Computed values

solid Zr(C7H13N2)2(NEt2)2 (C7H13N2 has SMILES CN=C(C)C=C(C)[N-]C) (molecular crystal, space group P21/c, 4 formula units per primitive cell) was studied in rev-vdW-DF2, where its average length of the Zr–N bonds equals 2.227 Å, its closest approach of carbon and hydrogen atoms in different molecules equals 2.70 Å, its shortest intermolecular hydrogen–hydrogen contact distance equals 2.14 Å and its shortest intermolecular carbon–carbon contact distance equals 3.48 Å.